Computed values

amorphous SiCN:H dielectric whose H atomic fraction is 39% (represented by Si₃₆N₂₂C₂₈H₅₄), reaction Si-N + HBr → Si-Br + H-N of one molecule with one Si-N bond, for one typical Si–N bond of length 1.77 Å, Si bound to 3 N and 1 C, departing N bound to 3 Si, Si–N–Si angles of 118° and 122° to this bond by r²SCAN on r²SCAN+rVV10 geometries (remark: the same calculation in r2SCAN+rVV10 missed its lab check on reaction energies; the glass is a bond-switching model) → reaction energy (from the free gas and the empty glass, negative if favourable) -0.40 eV
dissociation of adsorbed SiHOC(CH₃)(CHC(CH₃)(O)) into adsorbed SiOC(CH₃)(CHC(CH₃)(O)) and an adsorbed H atom on the (0001) surface of Ru by rev-vdW-DF2 (remark: not checked against measurements) → reaction energy (each species adsorbed separately) -0.18 eV